Simulation summary

[LDA (VWN)] Ta₂NbGe₆ (C222): density of states within about 0.4 eV of the Fermi level = 0.349 states/eV per atom
[DFT-PBE] TiSiO4 (Cmmm): bulk modulus = 241 GPa
[B3LYP] wolframite-type scandium tantalate, (0 1 0) face, 11.3 Å thick film: electron affinity = 2.26 eV
[SCAN] lithium tetrabromoaluminate (Cmmm), neutral point defect Vac_Li, 48 atoms per supercell, pure elements as reference (remark: doubtful: it includes the strain energy of another functional's geometry): formation energy = 3.94 eV
[PET-OMat-S (machine-learned potential)] ordered Sn₀.₅Ge₀.₅Si₂N₄ (Pm), neutral point defect Vac_N (site 2 of 8), 28 atoms per supercell, pure elements as reference: formation energy = 2.35 eV
[r2SCAN0] ordered Cd₀.₂₅Mg₀.₇₅Se₀.₂₅Te₀.₇₅ (Pmm2): computed widest gap near the Fermi level = 3.661 eV, computed gap between filled and empty levels = 3.661 eV
[HSE06@PBE] Sn5S3Se7 (Cm): computed band gap = 1.24 eV
[PBE+SOC] rock-salt yttrium monosulfide (Fm-3m), (0 0 1) face, 13.8 Å thick film: computed band gap = 0.00 eV [experiment: bulk YS (Fm-3m): band gap = 0 eV (a metal, no gap)]
[RPBE] zirconium silicon telluride (P4/nmm), point defect Se_Te, substituted fraction x = 1/16 (remark: doubtful: it includes the strain energy of another functional's geometry): substitution energy = -0.62 eV
[DFT-PBE] SrF2, (111) film, about 10 Å thick, with Cl for the outermost F: ionization potential = 8.59 eV
[PBE+D3] ordered MgGe₀.₅Si₀.₅N₂ (Pc), point defect S_N (site 1 of 4), substituted fraction x = 1/16 (remark: doubtful: it includes the strain energy of another functional's geometry): substitution energy = 3.01 eV
[DFT-PBEsol] molybdenum diboride, (11-20) surface slab, thickness t ≈ 11 Å: work function = 5.31 eV
[SCAN] Ge5SiN8 (R-3m), Al substituting for Ge (4-fold site), 1 in 10 (remark: doubtful: it includes the strain energy of another functional's geometry): substitution energy = -1.19 eV
[DFT-r2SCAN] ordered Sn₀.₅Ge₀.₅S₀.₅Se₀.₅ (R3m): formation energy = -0.28 eV per atom
[r2SCAN+rVV10] WVS₃Se (P3m1): density of states within about 0.4 eV of the Fermi level = 0.208 states/eV per atom, spin polarisation near the Fermi level = -38.87 %, largest spin moment on one atom = 0.838 μB
[HSE06@PBE] ordered Sn₀.₅Si₀.₅O₂ (Pmn2₁), (1 0 0) face, 8.9 Å thick film: electron affinity = 5.54 eV
[DFT-r2SCAN] rock-salt CsCl (Fm-3m), Te substituting for Cl, 1 in 16: lattice constant a = 7.062 Å, mean distance from the doped site to its 6 nearest neighbours = 3.710 Å, change in volume per atom = 2.507 %
[DFT-r2SCAN] ZnSe, (10-10) film, about 10 Å thick, with Te for the outermost Se: electron affinity = 3.64 eV
[DFT-r2SCAN] cesium tin(IV) iodide double perovskite, (1 1 1) face, 13.3 Å thick film: electron affinity = 5.20 eV
[r2SCAN+rVV10] 1T-HfS2 (P-3m1), sheet, 3 layers: ionization potential = 6.65 eV
[HSE06@PBE] SnGeSeTe (P4mm), (110) surface, 11.8 Å film: computed band gap = 0.84 eV
[DFT (LDA)] LaNbN₂Cl₂ (R3m): mean electron effective mass = 1.55 electron masses
[PBE+D3(BJ)] TiSeTe (R3m), two-dimensional (2D) nanosheet, 3 ML: work function = 5.26 eV
[DFT-PBEsol] HfCoSi (Imm2), neutral Hf vacancy, under -0.75% of biaxial strain in the (110) plane (on the ordered crystal's own axes), 24-atom cell, from the pure elements (remark: doubtful): formation energy = 1.65 eV